Calculated properties

Within a hydrogen-like model (on r2SCAN's band mass), a B atom occupying a Si lattice site in As4BeCdSi2 in I-4 (remark: a hydrogen-like estimate) is found to have a depth of the deepest CTL from the closest band edge of 0.03 eV and an acceptor ionisation energy (E_A − E_V) of 0.03 eV.

Within r2SCAN+rVV10, against HSE06's band edges, H in an interstitial position in Al3As2GaSb2 in C2 is found to have a depth of the deepest CTL from the closest band edge of 0.56 eV, a donor energy level below the bottom of the conduction band of 1.21 eV, an acceptor ionisation energy (E_A − E_V) of 0.56 eV and an E_f(H_i⁺, E_F = E_VBM) of 1.24 eV.

Cu in an interstitial position in Ge3O8Si in Cmmm was studied in r2SCAN, against HSE06's band edges, where its depth of the deepest CTL from the closest band edge equals 1.98 eV.

H in an interstitial position in Ge2P2Se6 in P2_1/c was studied in r2SCAN+rVV10, against HSE06's band edges, where its depth of the deepest CTL from the closest band edge equals 1.06 eV, its donor energy level below the bottom of the conduction band equals 1.12 eV, its acceptor ionisation energy (E_A − E_V) equals 1.06 eV and its E_f(H_i⁺, E_F = E_VBM) equals 0.30 eV.

Within r2SCAN+rVV10, against HSE06's band edges, interstitial H in MgBe12C5N2 in I-4m2 is found to have a depth of the deepest CTL from the closest band edge of 0.93 eV, a donor energy level below the bottom of the conduction band of 1.39 eV, an acceptor ionisation energy (E_A − E_V) of 0.93 eV and an E_f(H_i⁺, E_F = E_VBM) of 1.52 eV.

A Zn atom occupying a Ga lattice site in Ga2MgN4Si in I-42m was studied in r2SCAN, against HSE06's band edges, where its depth of the deepest CTL from the closest band edge equals 1.02 eV and its acceptor ionisation energy (E_A − E_V) equals 1.02 eV.

An As atom occupying a Se lattice site in O5Se2 in P2_1/c was studied in r2SCAN+rVV10, against HSE06's band edges, where its depth of the deepest CTL from the closest band edge equals 1.50 eV and its acceptor ionisation energy (E_A − E_V) equals 1.50 eV.

H in an interstitial position in Be4PoTe3 in Pmn2_1 was studied in r2SCAN+rVV10, against HSE06's band edges, where its depth of the deepest CTL from the closest band edge equals 0.49 eV, its donor energy level below the bottom of the conduction band equals 2.15 eV, its acceptor ionisation energy (E_A − E_V) equals 0.49 eV and its E_f(H_i⁺, E_F = E_VBM) equals 1.67 eV.

A missing O atom in O6Th2Ti in C2/c was studied in r2SCAN, against HSE06's band edges, where its depth of the deepest CTL from the closest band edge equals 1.56 eV.

A Mg atom occupying a Sc lattice site in O4Sc2Sr in Cmcm was studied in r2SCAN, against HSE06's band edges, where its depth of the deepest CTL from the closest band edge equals 1.26 eV and its acceptor ionisation energy (E_A − E_V) equals 1.26 eV.

Within r2SCAN+rVV10, against HSE06's band edges, a Cd atom occupying an In lattice site in monoclinic InS2Tl is found to have a depth of the deepest CTL from the closest band edge of 0.41 eV, a donor energy level below the bottom of the conduction band of 1.74 eV and an acceptor transition level of the dopant relative to the valence-band maximum of 0.41 eV.

Within r2SCAN+rVV10, against HSE06's band edges, B on C's site in C12F10 in Fdd2 is found to have a depth of the deepest CTL from the closest band edge of 1.97 eV, a donor energy level below the bottom of the conduction band of 4.80 eV, an acceptor ionisation energy (E_A − E_V) of 2.97 eV, a classical barrier for nonradiative carrier capture of 6.32 eV and an acceptor-related emission peak energy of 2.68 eV.

Interstitial H in Cs2Rb2PdTe2Cl2 in Cmmm was studied in r2SCAN+rVV10, against HSE06's band edges, where its depth of the deepest CTL from the closest band edge equals 0.47 eV, its donor energy level below the bottom of the conduction band equals 0.84 eV, its acceptor ionisation energy (E_A − E_V) equals 1.04 eV and its E_f(H_i⁺, E_F = E_VBM) equals 1.33 eV.

A P atom occupying a S lattice site in C6H8O2N2S in P-1 was studied in r2SCAN+rVV10, against HSE06's band edges, where its depth of the deepest CTL from the closest band edge equals 1.63 eV, its donor energy level below the bottom of the conduction band equals 1.63 eV, its acceptor ionisation energy (E_A − E_V) equals 3.31 eV, its classical barrier for nonradiative carrier capture equals 7.53 eV and its acceptor-related emission peak energy equals 3.01 eV.

Within r2SCAN+rVV10, against HSE06's band edges, a S atom occupying a Cl lattice site in Br3Cd2Cl7Tl6 in Pm is found to have a depth of the deepest CTL from the closest band edge of 0.46 eV and an acceptor transition level of the dopant relative to the valence-band maximum of 0.46 eV.

A Na atom occupying a Ca lattice site in Ca10O25V6 in P-6 was studied in r2SCAN, against HSE06's band edges, where its depth of the deepest CTL from the closest band edge equals 1.52 eV and its acceptor transition level of the dopant relative to the valence-band maximum equals 1.52 eV.